Simulation summary

- Nb3V4Sn2 [P-3m1], (11-20) slab, 6.7 Å slab: r²SCAN workfunction 4.35 eV
- beta1-Cu3Al [Fm-3m], Ru substitutional on Cu (next to 4 Al and 4 Cu), 1/24 substitution: r²SCAN+D3(BJ)-ATM N(E) within ~0.4 eV of EF 0.237 states/eV per atom
- Nb6Zn2MgIn3 [I4mm]: r²SCAN N(E) within ~0.4 eV of EF 0.436 states/eV per atom, ΔE_mix vs. P4/mmm Nb3ZnIn2 and P4/mmm Nb3ZnMg2 -36.90 meV atom⁻¹
- Cd5ZnSe4Te2 [Cm], neutral Cd vacancy (site 4 of 5), 36-atom cell: r²SCAN calculated largest gap near EF 1.229 eV, calculated occupied-unoccupied gap 0.000 eV